Computed values

amorphous HfO₂ with a surface fluorine density of 6.7 nm⁻², surface Hf atom (bonded to 3 O and 3 F, and to Cl of the adsorbate; 2.7 Å below the adsorbate-free surface's top heavy atom) beside intact adsorbed AlCl3, surface coverage 0.84 nm⁻² by r²SCAN ΔSCF on r²SCAN+rVV10 geometries (remark: its lab check passed, but had no case like this; one small patch, and a learned potential made the glass; the surface is metastable, as it has a lower form; less sure for a transition metal in a compound) -> Hf 4f7/2 relative binding energy (substrate line set to zero) 0.79 eV, initial-state contribution to the substrate-referenced hafnium 4f7/2 binding-energy shift 0.64 eV, ΔBE_final(Hf 4f7/2) vs. substrate peak 0.15 eV